First-principles data

a-InGaZnO4 at a low density of 5.24 g/cm³, O atom (bonded to 1 Ga and 2 Zn; 3.27 Å from the defect) at interstitial H (charge +1; as a hydroxyl; nearest metals Ga at 2.4 Å, Zn at 2.7 Å, Zn at 2.9 Å, Zn at 2.9 Å and Ga at 3.1 Å) | r2SCAN (remark: not checked against measurements; a learned potential made the glass; without the cell's charged background, about 0.2 eV higher per unit of positive charge; with the core hole its sign may differ) | O 1s XPS binding energy shift (initial-state approximation) referenced to the mean of all O sites in the defect-free film: 0.05 eV | change in the atom's initial-state O 1s binding energy on introducing the defect: -0.01 eV